Simulation summary

At the RPBE level, diffusion of the interstitial C along the coincidence interface of IrAl(110) with O-terminated α-quartz SiO2(0001) (coincidence-site match of 10:6 surface cells, θ = 0°, SiO<sub>2</sub> strain 1.4%, -0.6%) (remark: the same calculation in r2SCAN missed its lab check; an idealized interface) shows a segregation energy from the same defect in bulk IrAl (negative if bound) of -4.34 eV.